Simulation summary

Compound, Space group, Case, Method, Atomic volume [A^3/atom]
SnSi3C2Ge2, Pmm2, +1% biaxial strain in the (001) plane, r2SCAN meta-GGA, 16.8
CuPt-ordered InGaAs2, R3m, -, DFT-LDA, 25.2